Simulation summary

At the HSE06 level, Ru5Au (space group P4/mmm) (on the lattice of Pt5Au) shows a calculated band gap of 0.00 eV.